DFT results

Calculations on Sb_Ga in zinc-blende GaAs (F-43m) (charge +2, atom: As with 3 Ga at 2.50 Å and 1 Sb at 2.62 Å, 2.6 Å from the defect) with r2SCAN ΔSCF (remark: such values missed their lab check; one k-point can split like atoms by about 0.3 eV) yield an As 3d binding energy shift with respect to the pristine bulk of 1.00 eV, an initial-state component of the arsenic 3d XPS chemical shift, referenced to the defect-free host of 1.12 eV and a screening contribution to the As 3d binding-energy shift with respect to the pristine crystal of -0.12 eV.
Calculations on the V_B-H_i associate in cubic BAs (charge -2, atom: As with 1 H at 1.52 Å and 3 B at 2.05 Å, 1.5 Å from the defect) with HSE06 ΔSCF on r2SCAN geometries (remark: such values missed their lab check) yield an As 3d binding energy shift with respect to the pristine bulk of -0.88 eV.